With r2SCAN+rVV10, we obtain for monoclinic KGa3Br8 in C2/m, #12 a V/N of 34.2 Å3/atom.
Calculations on cubic MgPd2Bi in Fm-3m, #225 with DFT (r2SCAN) yield a V/N of 18.3 Å3/atom.
With r2SCAN+rVV10, we obtain for rhombohedral Ba3DyInS6 in R-3c, #167 a V/N of 26.4 Å3/atom.
Calculations on cubic Pd3HgH in Pm-3m, #221 with DFT (r2SCAN) yield a V/N of 13.4 Å3/atom.
With DFT (r2SCAN), we obtain for orthorhombic Mg5Ir6Si in Immm, #71 a V/N of 14.3 Å3/atom.
With DFT (r2SCAN), we obtain for Ta5Sn2Si in I4/mcm a V/N of 17.8 Å3/atom.
Calculations on monoclinic AuTe2Se in C2/m, #12 with r2SCAN+rVV10 yield a V/N of 25.2 Å3/atom.
With DFT (r2SCAN), we obtain for ZrNiGe half-Heusler a V/N of 16.7 Å3/atom.
With DFT (r2SCAN), we obtain for monoclinic La3Au7Si4 in C2/m, #12 a V/N of 20.2 Å3/atom.
With r2SCAN+U+rVV10, we obtain for rhombohedral Ca3VCl8 in R-3m, #166 a V/N of 26.0 Å3/atom.
Calculations on rhombohedral Na4Pu3AsS8 in R-3m, #166 with DFT (r2SCAN) yield a V/N of 23.0 Å3/atom.
With DFT (r2SCAN), we obtain for monoclinic Sr2GdOsO6 in C2/m, #12 a V/N of 14.1 Å3/atom.
With DFT (r2SCAN), we obtain for tetragonal LaIrPtSn2 in P4/nmm, #129 a V/N of 22.4 Å3/atom.
Calculations on orthorhombic BaNiSi2 in Pmmn, #59 with DFT (r2SCAN) yield a V/N of 20.7 Å3/atom.
Calculations on BaNi in P63/mmc with r2SCAN+rVV10 yield a V/N of 31.9 Å3/atom.
With r2SCAN+U, we obtain for CsWF6 in C2/c a V/N of 18.9 Å3/atom.